| compound | symmetry | system | functional | remark | result |
|---|---|---|---|---|---|
| Al5Co | I4/mcm | V(Al)^{×} defect (9-fold site), supercell of 24 atoms, under aluminum-rich conditions | GGA-PBEsol | - | ΔE_f 1.2 eV |
| HfTi2MoN4 | P-3m1 | - | r²SCAN | - | a-axis length 2.979 angstrom; c 10.84 angstrom |
| TiHf2SiC4(11-20) | P3m1 | 8.5 Å thick film | MACE-MPA-0 (machine-learned potential) | - | specific surface energy 1.5 J m-2 |
| SnPb3S4(0 1 0) | C2/m | 8.3 Å thick film | r²SCAN | - | specific surface energy 0.2 J m-2 |
| ZrTa2WC4 | - | (11-20) film, about 8 Å thick, with Nb for the outermost Ta | r²SCAN | - | vacuum work function 3.6 eV |
| In3La9O2 | P-3m1 | Sc(In) defect (site 2 of 2), substituted fraction x = 1/6 | r²SCAN | - | a-axis length 7.240 angstrom; c 8.942 angstrom; average distance from the dopant site to its 12 nearest neighbors 3.642 angstrom; relative change in volume per atom 1.098 % |
| Mo2VCsO8(10-10) | P-3m1 | 4.9 Å thick film | HISS | - | maximum local spin moment 0.397 μ_B |
| TiPtCu2 | P21/m | - | PET-OMat-S (machine-learned potential) | - | Voigt–Reuss–Hill shear modulus 63.25 GPa; E_Hill 167.6 GPa; isotropic Poisson ratio (VRH) 0.325; longitudinal sound speed in the polycrystalline material 4.694 km/s; isotropic aggregate V_S 2.389 km/s; Debye temperature from elastic wave velocities 331.8 K |
| GeSi5(1 0 0) | Pmn2_1 | H-terminated 7.7 Å slab | HSEsol | - | ionization potential 5.1 eV |
| Al4W | P1 | Co(Al) defect (site 5 of 7), substituted fraction x = 1/24 | AM05 | - | average DOS within approximately ±0.4 eV of the Fermi level 0.430 states/eV per atom |
| CuNb5 | P4/mmm | - | rev-vdW-DF2 | - | average DOS within approximately ±0.2 eV of the Fermi level 0.981 states/eV per atom |
| BiTlRbCs(0 1 0) | Imm2 | 15.7 Å thick film | r2SCAN+SOC | doubtful: it includes the strain energy of another functional's geometry | specific surface energy 0.2 J m-2 |
| ZnNiCoGe | F-43m | - | HSE06 | doubtful: it includes the strain energy of another functional's geometry | formation energy from the elements -0.2 eV per atom |
| AgYbSe2 | P2_12_12_1 | Hg(Ag) defect, substituted fraction x = 1/8 | GGA-PBEsol | doubtful: two programs disagree under PBEsol | substitution energy E_sub -0.3 eV |
| BiY6P2Te3 | P-1 | Zr(Y) defect (next to 1 Bi, 2 P and 3 Te), substituted fraction x = 1/18 | r²SCAN | - | average DOS within approximately ±0.4 eV of the Fermi level 0.324 states/eV per atom |
| Al2Ag2La | P4/nmm | V(Al)^{×} defect (5-fold site), 40-atom supercell | r2SCAN-L | - | average DOS within approximately ±0.4 eV of the Fermi level 0.610 states/eV per atom |
| ordered In0.25Ga0.75P0.5As0.5 | P-4m2 | Ge(P) defect, substituted fraction x = 1/8 | AM05 | doubtful: it includes the strain energy of another functional's geometry | substitution energy E_sub 1.3 eV |
| Bi2Pd6Sr3Sb | P-3m1 | V(Pd)^{×} defect, 36-atom supercell, referenced to the pure elements | r2SCAN+D3(BJ) | doubtful: it includes the strain energy of another functional's geometry | ΔE_f 0.9 eV |
| Mg2RhAu | Fm-3m | - | HSE06 | - | calculated E_gap 0.0 eV |
| AuPd8Sr3 | C2/m | V(Sr)^{×} defect (20-fold site), 36-atom supercell | r²SCAN | - | average DOS within approximately ±0.4 eV of the Fermi level 0.646 states/eV per atom |
| δ-Al3Pd2 | P-3m1 | Zr(Al) defect (6-fold site), 5.56% Zr-doped | MVS | - | average DOS within approximately ±0.4 eV of the Fermi level 0.276 states/eV per atom |
| CoZrLiGe | F-43m | Co(Li)^{×} defect, 32-atom supercell, referenced to the pure elements | r²SCAN | - | ΔE_f 0.8 eV |
| MgZn3Se3Te | P3m1 | - | GGA-PBEsol | without LO-TO splitting | ω_max(Γ) 302 cm⁻¹ |
| AlZn2Y3Mg3(10-10) | P-62m | 19.7 Å thick film | LDA | doubtful: it includes the strain energy of another functional's geometry | specific surface energy 1.4 J m-2 |